Simulation summary

Compound & Space group & Method & Remark & Result \\
\hline
Pd6GeBi & P4/mmm & r2SCAN & - & width of hyperbolic range 0.00 eV; mean interband ε2 from 800 to 2500 nm 33 \\
monoclinic ordered Hf0.5Ti0.5I3 & C2/m, #12 & r2SCAN+U+rVV10 & - & bulk over shear modulus 1.54; longitudinal sound speed 2.08 km/s; transverse sound speed 1.23 km/s; mean sound speed 1.36 km/s; Debye temperature 120 K; minimum lattice thermal conductivity 0.22 W/(m K) \\
orthorhombic RbK2CaI5 (rubidium potassium calcium iodide) & Immm, #71 & r2SCAN+rVV10 & - & volume 46.5 Å³ per atom \\
monoclinic intermetallic Ba2PdAu2 & C2/m, #12 & r2SCAN & - & interband ε2 (3 eV) 7.5; interband ε2 (5 eV) 4.5 \\
orthorhombic intermetallic CrFeRu2 & Amm2, #38 & r2SCAN & - & volume 12.9 Å³ per atom \\
hexagonal intermetallic VWCo6 & P-6m2, #187 & r2SCAN & - & resistivity times mean free path along worst axis 34.5 ×10⁻¹⁶ Ω m²; spin polarisation of current -41 % \\
monoclinic Cs3PmDy2Te6 (cesium promethium dysprosium telluride) & C2/m, #12 & HSE06 & 4f levels left out & calculated band gap 1.88 eV \\
Hf3In4 & P4/mbm & r2SCAN & - & reflectance (450 nm) 57 %; reflectance (550 nm) 60 %; reflectance (633 nm) 54 %; reflectance (650 nm) 54 % \\
La4RuAg & F-43m & r2SCAN & - & mean Bader charge (La) 0.78 e; mean Bader charge (Ru) -1.91 e; mean Bader charge (Ag) -1.17 e \\
orthorhombic SrCaCuSe3 (strontium calcium copper selenide) & Cmcm, #63 & r2SCAN+rVV10 & - & states at the Fermi level per eV per atom of its element (Sr 4d) 0.11; states at the Fermi level per eV per atom of its element (Ca 3d) 0.14; states at the Fermi level per eV per atom of its element (Cu 3d) 0.97; states at the Fermi level per eV per atom of its element (Se 4p) 0.88 \\
cubic intermetallic ScPdAgAl & F-43m, #216 & r2SCAN & - & shear modulus 32.6 GPa; Young's modulus 89.9 GPa; Poisson ratio 0.38; density 7.09 g/cm³; hydrostatic bulk modulus 122 GPa; universal anisotropy index 0.73 \\
cubic intermetallic YScNiPt & F-43m, #216 & r2SCAN & - & volume 18.5 Å³ per atom \\
tetragonal LiCa2NS & P4/mmm, #123 & r2SCAN & - & volume 17.5 Å³ per atom \\
HgZnSe2 & R3m & r2SCAN+rVV10 shifted to the HSE06 gap & - & refractive index at 589 nm (across c) 2.87; refractive index at 589 nm (along c) 3.09 \\
tetragonal Pt6ZnSb (platinum zinc antimonide) & P4/mmm, #123 & r2SCAN & - & formation energy -0.31 eV per atom \\
trigonal Li2Ac3OsO9 (lithium actinium osmium oxide) & P-3m1, #164 & r2SCAN & - & states at the Fermi level per eV per atom of its element (Ac 6d) 0.060; states at the Fermi level per eV per atom of its element (Ac 5f) 0.019; states at the Fermi level per eV per atom of its element (Os 5d) 1.75; states at the Fermi level per eV per atom of its element (O 2p) 0.24 \\
orthorhombic rhodium vanadate (RhVO4) & Cmmm, #65 & r2SCAN & - & nearest neighbours (V–O) 1.87 Å; nearest neighbours (Rh–O) 1.97 Å \\
monoclinic intermetallic Mg5Ga5Al2 & C2/m, #12 & r2SCAN & - & colour CIELAB (L*) 91; colour CIELAB (a*) 0.00; colour CIELAB (b*) 0.00; colour CIELAB (C*) 0.00 \\
orthorhombic La2ScRhPd2Sn3 & Amm2, #38 & r2SCAN & - & bulk modulus 96 GPa \\
monoclinic Sr6PtP2N & P2_1/c, #14 & r2SCAN+rVV10 shifted to the HSE06 gap & - & refractive index at long wavelengths 3.46; electronic permittivity 12.0; refractive index at 589 nm 3.81; birefringence at long wavelengths 0.362; birefringence at 589 nm 0.672; onset of direct absorption at 1 per μm 0.46 eV \\
tetragonal NaSr2BiO (sodium strontium bismuth oxide) & P4/mmm, #123 & HSE06 & - & calculated least direct gap 0.89 eV; calculated band gap with spin-orbit coupling 0.40 eV; calculated least direct gap with spin-orbit coupling 0.40 eV \\
tetragonal Rb2TlNpF8 (rubidium thallium neptunium fluoride) & I-4m2, #119 & r2SCAN+U & - & field gradient Vzz (Tl) -3.02 ×10²¹ V/m²; field gradient's asymmetry (Tl) 0.00; field gradient Vzz (F) 6.85 ×10²¹ V/m²; field gradient's asymmetry (F) 0.30 \\
hexagonal Nd3TiSb5 (neodymium titanium antimonide) & P6_3/mcm, #193 & r2SCAN+rVV10 & - & states at the Fermi level 0.35 per eV per atom \\
tetragonal silver zinc pyrophosphate (Ag2ZnP2O7) & P4_2/mnm, #136 & r2SCAN & - & formation energy -1.75 eV per atom \\